Q: What does r2SCAN give for Ti4Cu2N (space group Fd-3m)?
A: The theoretical energy gap is 0.0 eV.

Task: estimate the HSE06 result for Cs<sub>2</sub>F<sub>6</sub>U (space group P-3m1).
Answer: theoretical energy gap 3.6 eV

Q: What does r2SCAN give for ZrTi2Ta (space group P4/mmm)?
A: The theoretical energy gap is 0.0 eV.

Q: What does r2SCAN+rVV10 give for GeSSe<sub>2</sub>Th<sub>4</sub> (space group P2/m)?
A: The theoretical energy gap is 0.0 eV.

Q: What does HSE06 give for Tl2BaPaSe4 (space group P2/m)?
A: The theoretical energy gap is 1.7 eV.

Task: estimate the HSE06 result for α-Fe<sub>2</sub>O<sub>3</sub> (space group R-3c).
Answer: theoretical energy gap 3.4 eV
In experiments on it, the band gap is 2.2 eV (hematite).

Task: estimate the HSE06 result for cubic B<sub>7</sub>ClNi<sub>3</sub>O<sub>13</sub> boracite.
Answer: theoretical energy gap 4.6 eV

Q: What does r2SCAN give for LaPt<sub>9</sub>Y<sub>2</sub> (space group R-3m)?
A: The theoretical energy gap is 0.0 eV.

Task: estimate the HSE06 result for Na4SiO4 (space group P-1).
Answer: theoretical energy gap 5.0 eV

Task: estimate the HSE06 result for Tl3Cr2HfSe6 (space group C2/m).
Answer: theoretical energy gap 0.0 eV

Q: What does HSE06 give for FeHfO<sub>6</sub>Sr<sub>2</sub> (space group C2/m)?
A: The theoretical energy gap is 1.0 eV.

Task: estimate the HSE06 result for Al<sub>3</sub>B<sub>4</sub>CdO<sub>12</sub> (space group R32).
Answer: theoretical energy gap 0.0 eV